First-principles data

crystal  symmetry  system  functional  result
Nb2Cr3Mo  R-3m  -1% biaxial strain in the (0001) plane  r²SCAN+SOC  density of states within about 0.2 eV of the Fermi energy 1.014 states/eV per atom; energy relative to the unstrained structure 2.600 meV atom⁻¹; half-trace of the in-plane stress tensor (compression negative) -3.072 GPa
cubic Hf$_{3}$Sn  Pm$\bar{3}$m  -  LDA (VWN)  density of states within about 0.2 eV of the Fermi energy 1.026 states/eV per atom; average Fermi velocity 3.116 10⁵ m/s
RhAu2Zn3  P4/mmm  -  r2SCAN  density of states within about 0.2 eV of the Fermi energy 0.244 states/eV per atom; direction-averaged Drude plasma frequency 6.758 eV; in-plane Drude plasma frequency 6.801 eV; ħω_p,c 6.672 eV; ⟨ρλ⟩ (orientational average) 11.50 10⁻¹⁶ Ω m²; in-plane ρλ product 11.08 10⁻¹⁶ Ω m²
tetragonal SrMgPtGe$_{2}$  I$\bar{4}$m2  ε$_{biax}$ = +1.5% in the (001) plane  r2SCAN  density of states within about 0.2 eV of the Fermi energy 0.335 states/eV per atom; energy relative to the unstrained structure 3.709 meV atom⁻¹; half-trace of the in-plane stress tensor (compression negative) 1.797 GPa
tetragonal tantalum diantimonide  P4/nmm  keeping the HfSb$_{2}$ lattice  MS1  density of states within about 0.2 eV of the Fermi energy 0.569 states/eV per atom
ZrPd3Au2  Cmmm  -1% biaxial strain in the (001) plane  PBEsol  density of states within about 0.2 eV of the Fermi energy 0.365 states/eV per atom; energy relative to the unstrained structure 2.280 meV atom⁻¹; half-trace of the in-plane stress tensor (compression negative) -2.335 GPa
orthorhombic ordered Ge$_{0.25}$Sn$_{0.625}$Si$_{0.125}$  Cmm2  ε$_{biax}$ = +3% in the (001) plane  MS2  density of states within about 0.2 eV of the Fermi energy 0.107 states/eV per atom
C54 titanium digermanide  Fddd  ε$_{biax}$ = +2% in the (100) plane  LDA  density of states within about 0.2 eV of the Fermi energy 0.383 states/eV per atom; energy relative to the unstrained structure 11.52 meV atom⁻¹; half-trace of the in-plane stress tensor (compression negative) 5.741 GPa
tetragonal CaCdGe  P4/nmm  keeping the CaMgGe lattice  r2SCAN  density of states within about 0.2 eV of the Fermi energy 0.161 states/eV per atom
tetragonal ScHfP$_{2}$  P4/mmm  -  HSE06  density of states within about 0.2 eV of the Fermi energy 0.261 states/eV per atom; average Fermi velocity 9.136 10⁵ m/s; Voigt–Reuss–Hill shear modulus 87.67 GPa; polycrystalline Young's modulus (Hill) 214.9 GPa; elastic modulus C$_{11}$ 236.0 GPa; elastic modulus C$_{12}$ 115.4 GPa
In2Se  P-3m1  -1.5% biaxial strain in the (11-20) plane  optB86b-vdW  density of states within about 0.2 eV of the Fermi energy 0.301 states/eV per atom; average Fermi velocity 8.230 10⁵ m/s; energy relative to the unstrained structure 2.603 meV atom⁻¹; half-trace of the in-plane stress tensor (compression negative) -0.984 GPa
trigonal Ga$_{2}$AlPSb$_{2}$  P3m1  ε$_{biax}$ = +2% in the (10$\bar{1}$0) plane  SCAN  density of states within about 0.2 eV of the Fermi energy 0.034 states/eV per atom
BeMn3Se4  R3m  on the lattice of BeZn3Se4  PBEsol  density of states within about 0.2 eV of the Fermi energy 0.504 states/eV per atom; degree of spin polarisation around E$_{F}$ -22.88 %; maximum atom-resolved spin moment 4.093 Bohr magnetons
hexagonal Ti$_{3}$Co$_{2}$Ir$_{3}$  P$\bar{6}$2m  -1.2% uniaxial deformation along [0001]  MS-PBEl  density of states within about 0.2 eV of the Fermi energy 0.938 states/eV per atom
ScZrNi2  P4/mmm  on the lattice of ScZrRu2  HSE06  density of states within about 0.2 eV of the Fermi energy 0.668 states/eV per atom; average Fermi velocity 4.934 10⁵ m/s
hexagonal CaZnSn  P6$_{3}$/mmc  keeping the BaZnSn lattice  HSE06  density of states within about 0.2 eV of the Fermi energy 0.253 states/eV per atom